{"compound": "tetragonal PbTl₂Ca", "space_group": "I4/mmm, #139", "method": "GGA-PBEsol", "ρ_calc [g cm⁻³]": 9.77, "electronic DOS g(EF) [per eV per atom]": 0.49}
{"compound": "K4MgZnO4", "space_group": "Pban", "method": "r²SCAN", "ρ_calc [g cm⁻³]": 3.08, "energy relative to competing phases [meV per atom]": 16, "cohesive energy per atom [eV per atom]": 3.48}
{"compound": "cubic Sc₃LiO₄", "space_group": "Pm3̄m, #221", "method": "r²SCAN", "ρ_calc [g cm⁻³]": 4.12, "energy relative to competing phases [meV per atom]": 17, "cohesive energy per atom [eV per atom]": 6.34, "electronic DOS g(EF) [per eV per atom]": 0.20}
{"compound": "monoclinic ZnK₄O₃", "space_group": "C2/m, #12", "method": "r²SCAN", "ρ_calc [g cm⁻³]": 2.72, "energy relative to competing phases [meV per atom]": 94, "cohesive energy per atom [eV per atom]": 2.97}
{"compound": "NaBeAs", "space_group": "P63/mmc", "expt.": "density = 3.16 g/cm³ (Ni2In type, directly measured density)", "method": "r2SCAN+rVV10", "ρ_calc [g cm⁻³]": 3.21, "energy relative to competing phases [meV per atom]": -115, "cohesive energy per atom [eV per atom]": 3.22}
{"compound": "monoclinic Mo₂NaS₄", "space_group": "C2/m, #12", "method": "GGA-PBEsol", "ρ_calc [g cm⁻³]": 4.34, "electronic DOS g(EF) [per eV per atom]": 0.19}
{"compound": "hafnium indium carbide MAX phase", "space_group": "P6₃/mmc, #194", "expt.": "density = 11.57 g/cm³ (theoretical density from lattice parameters)", "method": "r²SCAN", "ρ_calc [g cm⁻³]": 11.42, "energy relative to competing phases [meV per atom]": -36, "cohesive energy per atom [eV per atom]": 6.50, "electronic DOS g(EF) [per eV per atom]": 0.23}
{"compound": "CaBiO2Cl", "space_group": "P21/m", "method": "r²SCAN", "ρ_calc [g cm⁻³]": 5.30, "energy relative to competing phases [meV per atom]": 18, "cohesive energy per atom [eV per atom]": 4.49}
{"compound": "RuSi4P4", "space_group": "P1", "method": "r2SCAN+rVV10", "ρ_calc [g cm⁻³]": 3.72, "energy relative to competing phases [meV per atom]": -85, "cohesive energy per atom [eV per atom]": 4.88}
{"compound": "monoclinic ordered K₀.₅Na₀.₅AsH₂", "space_group": "C2, #5", "method": "r2SCAN+rVV10", "ρ_calc [g cm⁻³]": 2.46, "energy relative to competing phases [meV per atom]": 33, "cohesive energy per atom [eV per atom]": 2.43}
{"compound": "tetragonal Al₂Pd₂Ba", "space_group": "I4/mmm, #139", "method": "r²SCAN", "ρ_calc [g cm⁻³]": 6.11, "energy relative to competing phases [meV per atom]": 65, "cohesive energy per atom [eV per atom]": 4.18, "electronic DOS g(EF) [per eV per atom]": 0.46}
{"compound": "MgIn", "space_group": "Pm-3m", "method": "r²SCAN", "ρ_calc [g cm⁻³]": 5.06, "energy relative to competing phases [meV per atom]": 40, "cohesive energy per atom [eV per atom]": 2.15, "electronic DOS g(EF) [per eV per atom]": 0.37}